DFT results

## TaVO5 in Pmn21, -0.8% biaxial strain in the (010) plane
PBE results
energy relative to the unstrained cell: 1.717 meV/atom
mean in-plane stress, positive in tension: -2.599 GPa

## BaO6PbSrTi in Pmm2
SevenNet-0 (machine-learned potential) results
formation energy: -2.42 eV per atom

## TiW in P2_1/m, same cell size and shape as WMo
r2SCAN results
density of states within about 0.2 eV of the Fermi level: 1.066 states/eV per atom
mean Fermi velocity: 3.630 10⁵ m/s

## MgCd2SSe2 in Imm2
PET-OMAD-S (machine-learned potential) results
shear modulus (Hill average): 14.51 GPa
Young's modulus (Hill average): 39.80 GPa

## FeH2O5Se in C2/c
PBE results
mean distance from the Fe site to its 6 nearest neighbours: 2.129 Å

## LaMnPS in P4/nmm, pressure: 12 GPa
PW91 results
density of states within about 0.2 eV of the Fermi level: 0.437 states/eV per atom
spin polarisation near the Fermi level: -2.68 %
largest spin moment on one atom: 1.667 μB

## ordered Ge0.125Si0.875 in R3, biaxially strained by +0.8% in the (0001) plane
r2SCAN results
energy relative to the unstrained cell: 1.477 meV/atom
mean in-plane stress, positive in tension: 1.589 GPa

## BaHf2O6Sr in P4/mmm, biaxially strained by +1.6% in the (110) plane
optB88-vdW results
computed band gap: 3.42 eV

## InLi2O4Rh in P-3m1
WC results
mean electron effective mass: 0.60 electron masses

## Föppl-structure LiO
r2SCAN results
remark: doubtful
hole mass (harmonic mean over directions): 2.786 m_e

## CNbV in P3m1, biaxially strained by +3% in the (11-20) plane
PBEsol results
strain normal to the (11-20) plane: -1.672 %

## Mo2PdPt3 in Pmm2
r2SCAN results
density of states within about 0.2 eV of the Fermi level: 0.587 states/eV per atom